Calculated properties

Compound; Space group; Case; Functional; Remark; Result
YCuGa5; P4/mmm, no. 123; -; MS2; -; density of states within about 0.2 eV of the Fermi level 0.379 states/eV per atom
NbS2; R-3m, no. 166; -; r2SCAN+rVV10+SOC; -; density of states within about 0.2 eV of the Fermi level 0.613 states/eV per atom
Hf2TaW2N5; P3m1, no. 156; -; DFT-LDA; -; density of states within about 0.2 eV of the Fermi level 0.278 states/eV per atom
Y2CuZnBi2O2; P-4m2, no. 115; -; DFT-LDA; -; density of states within about 0.2 eV of the Fermi level 0.144 states/eV per atom
BaGd2O3; P-3m1, no. 164; -; hybrid DFT (HSE06); not the ground state; "density of states within about 0.2 eV of the Fermi level 0.242 states/eV per atom; spin polarisation near the Fermi level -10.52 %; largest spin moment on one atom 6.945 μB"
BaMg2Cu2; I4/mmm, no. 139; -; WC; -; density of states within about 0.2 eV of the Fermi level 0.552 states/eV per atom
SrSb3; C2/m, no. 12; -; DFT-LDA; -; density of states within about 0.2 eV of the Fermi level 0.133 states/eV per atom
TaGe; I41/amd, no. 141; -; optB88-vdW; -; "density of states within about 0.2 eV of the Fermi level 0.780 states/eV per atom; mean Fermi velocity 4.457 10⁵ m/s"
ZnHg2Cu3; P-3m1; -; DFT (PBEsol); -; density of states within about 0.2 eV of the Fermi level 0.234 states/eV per atom
Sc2O; P63mc, no. 186; -; TASK; -; density of states within about 0.2 eV of the Fermi level 0.823 states/eV per atom
MgScCu2; P63/mmc, no. 194; constrained to the MgLaCu2 lattice; hybrid DFT (HSE06); -; density of states within about 0.2 eV of the Fermi level 0.603 states/eV per atom
YScCd; I4mm, no. 107; -; DFT (PBEsol); -; "density of states within about 0.2 eV of the Fermi level 1.713 states/eV per atom; mean Fermi velocity 1.824 10⁵ m/s; shear modulus (Hill average) 18.89 GPa; Young's modulus (Hill average) 50.90 GPa; elastic constant C11 73.86 GPa; elastic constant C12 35.48 GPa"
YB2; I4/mmm, no. 139; -; HSE03; -; "density of states within about 0.2 eV of the Fermi level 0.486 states/eV per atom; mean Fermi velocity 5.923 10⁵ m/s"
Mo7Cu; P4/mmm, no. 123; constrained to the Mo7Ag lattice; HISS; -; density of states within about 0.2 eV of the Fermi level 0.652 states/eV per atom
MnAlO3; R-3, no. 148; -; PBEsol+SOC; not the ground state; "density of states within about 0.2 eV of the Fermi level 0.585 states/eV per atom; largest spin moment on one atom 3.661 μB; largest orbital moment on one atom, in size 0.014 μB"
Pt5Ag; P4/mmm, no. 123; -; hybrid DFT (HSE06); -; density of states within about 0.2 eV of the Fermi level 0.900 states/eV per atom